DD-PBE0 on HSE06 geometries gives the rhodium interstitial (Rh_{i}) in Si (charge +1, spin 1, about Td symmetry, nucleus: Rh with 10 Si at 2.45 to 2.75 Å, part of the defect and with the most spin) (remark: transition-metal guests' couplings missed their lab check; the orbital term is left out, and may be large) an A_iso(¹⁰³Rh) of 20.3 MHz and an anisotropic ¹⁰³Rh hyperfine constant b (A∥ = a + 2b) of 0.00 MHz.